According to PBEsol, V$_{2}$TaSi$_{2}$ (P4/mbm, tetragonal) has a ΔE$_{f}$ of -0.55 eV/atom. According to r²SCAN+D3(BJ), Pd$_{3}$Ag (I4/mmm, tetragonal) has a ρ$_{0λ}$ along c of 10.02 10⁻¹⁶ Ω m². At the PET-OMAD-S (machine-learned potential) level, WV$_{3}$C$_{4}$ (P$\bar{6}$m2, hexagonal) shows a modulus of rigidity (Hill average) of 193.3 GPa, a VRH Young's modulus of 477.8 GPa, a c$_{11}$ of 530.5 GPa, a c$_{12}$ of 144.2 GPa, a c$_{13}$ of 167.0 GPa and a c$_{33}$ of 732.5 GPa. According to PBEsol, Y$_{4}$Ir$_{2}$AgAuC$_{2}$ (I4/mmm, tetragonal) has an atomic volume of 18.8 Å³ per atom. According to PBEsol, Cu$_{2}$HgGeTe$_{2}$SSe (Cm, monoclinic) (uniaxially strained by +1.2% along [001]) (remark: without LO-TO splitting) has a top zone-centre optical mode of 301 1/cm. At the HSE12s level, Pd$_{3}$Hg (I4/mmm, tetragonal) (in the Pd$_{3}$In lattice) (remark: without LO-TO splitting) shows a top zone-centre optical mode of 196 1/cm. At the LDA level, Hf4ZrTiSn2 (I4/mmm) shows a D(E) averaged from about 0.4 eV below to about 0.4 eV above E$_{F}$ of 1.181 states/eV per atom. According to r2SCAN, Cu$_{2}$SiS$_{3}$ (Cmc2$_{1}$, orthorhombic) (-3% isotropic strain within the (001) plane) has a lowest optical phonon frequency at Γ (imaginary shown as negative) of 73.85 1/cm.